{"compound": "Bi2BrICl4", "system": "isolated sheet, +0.5% in-plane biaxial strain", "method": "PBEsol", "mean nearest-neighbour distance [angstrom]": 2.769, "out-of-plane distance between the outermost atoms [angstrom]": 3.613, "minimum first-shell coordination distance d_min of Bi [angstrom]": 2.697, "longest Bi bond length in the first coordination shell [angstrom]": 3.062}
{"compound": "Lu2ZrN2S2", "space_group": "P-6m2, no. 187", "system": "using the Y2ZrN2S2 cell parameters", "method": "PBE", "mean nearest-neighbour distance [angstrom]": 2.456, "mean Lu-site bond distance (CN = 6) [angstrom]": 2.613}
{"compound": "zinc-blende cadmium(II) sulfide", "system": "+1.5% (110) biaxial strain, out-of-plane dimension fixed", "method": "PBEsol", "mean nearest-neighbour distance [angstrom]": 2.549, "minimum first-shell coordination distance d_min of Cd [angstrom]": 2.549, "longest Cd bond length in the first coordination shell [angstrom]": 2.553}
{"compound": "In6Al2P7As", "space_group": "P3m1, no. 156", "system": "using the Ga6Al2P7As cell parameters", "method": "r2SCAN", "mean nearest-neighbour distance [angstrom]": 2.348, "mean In-site bond distance (CN = 4) [angstrom]": 2.400}
{"compound": "lanthanum orthotantalate", "space_group": "P2/c, no. 13", "system": "uniaxial [001] strain of +1%, laterally clamped", "method": "r2SCAN", "mean nearest-neighbour distance [angstrom]": 2.006, "minimum first-shell coordination distance d_min of Ta [angstrom]": 1.868, "longest Ta bond length in the first coordination shell [angstrom]": 2.227}
{"compound": "intermetallic Ta3Ga", "space_group": "Cmmm, no. 65", "system": "using the V3Ga cell parameters", "method": "r2SCAN", "mean nearest-neighbour distance [angstrom]": 2.560, "mean Ta-site bond distance (CN = 14) [angstrom]": 2.803}
{"compound": "intermetallic NbZn3", "space_group": "Pm-3m, no. 221", "system": "using the MnZn3 cell parameters", "method": "PBEsol", "mean nearest-neighbour distance [angstrom]": 2.637, "mean Nb-site bond distance (CN = 12) [angstrom]": 2.637}
{"compound": "Sr2PtTeO6", "space_group": "I4/m, no. 87", "system": "using the Sr2NiTeO6 cell parameters", "method": "PBEsol", "mean nearest-neighbour distance [angstrom]": 2.098, "mean Pt-site bond distance (CN = 6) [angstrom]": 1.997}
{"compound": "tantalum niobium carbide TaNb4C5", "space_group": "R-3m, no. 166", "system": "strained +1.5% in shear between [11-20] and [0001]", "method": "PBE", "mean nearest-neighbour distance [angstrom]": 2.224, "minimum first-shell coordination distance d_min of C [angstrom]": 2.219, "longest C bond length in the first coordination shell [angstrom]": 2.269}
{"compound": "MnSe", "space_group": "I-4m2", "system": "+2% biaxial strain in the (110) plane, other dimensions held", "method": "LDA", "mean nearest-neighbour distance [angstrom]": 2.440, "minimum first-shell coordination distance d_min of Se [angstrom]": 2.440, "longest Se bond length in the first coordination shell [angstrom]": 2.440}
{"compound": "Sb2Ge3O9", "system": "isolated sheet, +1.5% in-plane uniaxial strain perpendicular to the shortest lattice vector, other dimensions fixed", "method": "r2SCAN", "mean nearest-neighbour distance [angstrom]": 1.775, "out-of-plane distance between the outermost atoms [angstrom]": 4.795, "minimum first-shell coordination distance d_min of O [angstrom]": 1.744, "longest O bond length in the first coordination shell [angstrom]": 1.947}
{"compound": "molybdenum rhenium sulfide Mo3ReS8", "space_group": "Pmm2, no. 25", "system": "+2% (010) biaxial strain, out-of-plane dimension fixed", "method": "PBE+D3(BJ)", "mean nearest-neighbour distance [angstrom]": 2.401, "minimum first-shell coordination distance d_min of Mo [angstrom]": 2.402, "longest Mo bond length in the first coordination shell [angstrom]": 2.449}